formula & case & functional & remark & length of the Mo-N bond created by the reaction, measured in the product [Å] & length of the F-Si bond created by the reaction, measured in the product [Å] \\
\hline
β-Si₃N₄(0001) surface terminated with 6.0 OH nm⁻² and 6.0 NH nm⁻² & reaction MoF6 → MoF5* + F* (opening one of the surface's Si-N bonds), 1.50 nm² surface unit cell & r2SCAN+rVV10 & other bonds change too; the slab has a lower form & 1.98 & 1.61 \\